compound; space group; system; functional; remark; result
single Pt atom on free-standing monolayer 1H-WSe₂ with a single W vacancy; -; -; rev-vdW-DF2 on r²SCAN+rVV10 geometries; the same calculation in r2SCAN+rVV10 missed its lab check; "maximum binding energy over all sites, relative to the free atom (positive = bound) 7.61 eV; ETS − E_free atom for penetration through the sheet -7.51 eV; relative energy of the deepest site (zero: adatom on pristine sheet) -4.95 eV; ETS for penetration vs. adatom on the pristine sheet -4.84 eV"
one Ni atom on free-standing monolayer 1H-MoTe2 with one Te vacancy in the upper face; -; -; rev-vdW-DF2 on r²SCAN+rVV10 geometries; the same calculation in r2SCAN+rVV10 missed its lab check; "maximum binding energy over all sites, relative to the free atom (positive = bound) 4.65 eV; ETS − E_free atom for penetration through the sheet -3.77 eV"
single Re atom on free-standing monolayer 1H-MoS₂ with a single Mo vacancy; -; -; r²SCAN+rVV10; "this method missed its lab check; a second code binds it more weakly"; maximum binding energy over all sites, relative to the free atom (positive = bound) 13.48 eV
one Hf atom on free-standing pristine monolayer 1H-MoTe2; -; -; r²SCAN+rVV10; this method missed its lab check; "maximum binding energy over all sites, relative to the free atom (positive = bound) 5.88 eV; formation energy at the most stable site, referenced to bulk Hf 0.80 eV"
isolated Ti atom on suspended single-layer h-BN containing a V_B, strained 2% biaxially in tension; -; -; rev-vdW-DF2 on r²SCAN+rVV10 geometries; the same calculation in r2SCAN+rVV10 missed its lab check; "maximum binding energy over all sites, relative to the free atom (positive = bound) 11.96 eV; ETS − E_free atom for penetration through the sheet -10.89 eV; relative energy of the deepest site (zero: adatom on pristine sheet) -10.95 eV; ETS for penetration vs. adatom on the pristine sheet -9.87 eV"
single Ni atom on free-standing monolayer 1H-MoSe₂ with a V_MoSe3 vacancy complex (one Mo and three neighbouring Se, cut from the upper face); -; -; rev-vdW-DF2 on r²SCAN+rVV10 geometries; the same calculation in r2SCAN+rVV10 missed its lab check; "maximum binding energy over all sites, relative to the free atom (positive = bound) 5.10 eV; relative energy of the deepest site (zero: adatom on pristine sheet) -2.09 eV"
Ti adatom on free-standing single-layer 1H-MoS₂ containing three empty S columns about one ring; -; -; HSE06+rVV10 on r²SCAN+rVV10 geometries; the same calculation in r2SCAN+rVV10 missed its lab check; "maximum binding energy over all sites, relative to the free atom (positive = bound) 5.60 eV; ETS − E_free atom for penetration through the sheet -3.86 eV; relative energy of the deepest site (zero: adatom on pristine sheet) -3.38 eV; ETS for penetration vs. adatom on the pristine sheet -1.64 eV"
Cu; Fm3̄m; Ru-Cl complex formed by replacing two Cu atoms with one Ru and one Cl, supercell of 108 sites, pair distance 2.38 Å, ideal sites 2.53 Å apart, 4 shared host neighbours; r2SCAN; "this method missed its lab check on indium's pairs in Cu and Ag; the interaction reaches far, so further shells and periodic images may matter"; binding energy (positive for attraction) -0.004 eV